{"compound": "W2V2Se3Te5", "space_group": "P3m1, No. 156", "method": "optB88-vdW", "electronic density of states near the Fermi level (within about 0.4 eV) [states/eV per atom]": 0.321, "spin polarization near the Fermi level [%]": -23.69, "maximum site-projected spin moment [μ_B]": 1.006}